| Crystal | Space group | Method | Remark | Result |
|---|---|---|---|---|
| Ca3Fe2Ga2O10 | No. 7 | r²SCAN+U | - | effective density of valence states at 300 K 1.1e+20 per cm³; distance to the next valence band of its spin 0.00 eV; distance to the valence top of the other spin 0.36 eV |
| Gd2Zn(SO4)2(TeO3)2 | No. 2 | r²SCAN | - | elastic constant (C45) 4.7 GPa; elastic constant (C46) -3.4 GPa; elastic constant (C56) 8.1 GPa |
| ordered Hf0.5Zr1.5GeC | No. 156 | r²SCAN | - | absorption of a small sphere in water (400 to 700 nm) 14 μm²/μm³; absorption of a small sphere in water (700 to 1350 nm) 6.4 μm²/μm³ |
| YScSe3 | No. 161 | HSE06 | - | calculated band gap 2.40 eV |
| Tl3RuO7 | No. 55 | r²SCAN | - | sizes of spin moments (with spin-orbit coupling, Ru) 1.21 μB |
| Cr2(PO4)Br | No. 14 | r²SCAN+U | - | volume 14.5 Å³ per atom |
| ordered SrHf0.75Ti0.25O3 | No. 2 | HSE06 | - | calculated band gap 4.33 eV |
| CdIn2TiO6 | No. 146 | r²SCAN + spin-orbit coupling | - | valence spin splitting 7 meV; conduction spin splitting 0.00 meV |
| Fe4PdPt15 | No. 123 | r²SCAN | - | magnetic moment 0.00 μB per atom |
| LaAc5P6 | No. 12 | r²SCAN+rVV10 | - | distance to the next valence band 0.00 eV |
| NbPd3Pt4 | No. 139 | r²SCAN | metallic, and in good metals electrons carry most of the heat | bulk over shear modulus 2.70; longitudinal sound speed 4.62 km/s; transverse sound speed 2.30 km/s; mean sound speed 2.58 km/s; Debye temperature 309 K; minimum lattice thermal conductivity 0.83 W/(m K) |
| WNiB2 | No. 62 | r²SCAN | - | states at the Fermi level per eV per atom of its element (W 5d) 0.43; states at the Fermi level per eV per atom of its element (Ni 3d) 0.31; states at the Fermi level per eV per atom of its element (B 2p) 0.054 |
| Sm3Au3Bi4 | No. 220 | r²SCAN+rVV10 | - | distance to the next valence band 0.00 eV |
| Lu4Hf3O12 | No. 2 | r²SCAN | - | elastic constant (C24) 4.2 GPa; elastic constant (C25) -9.6 GPa; elastic constant (C26) 7.6 GPa; elastic constant (C34) 21.8 GPa; elastic constant (C35) -4.6 GPa; elastic constant (C36) -9.5 GPa |
| SrLaSn2 | P4/mmm | r²SCAN | - | volume 31.3 Å³ per atom |
| BiPd3O6 | Cmmm | r²SCAN | - | states at Fermi level with spin-orbit coupling 0.24 per eV per atom |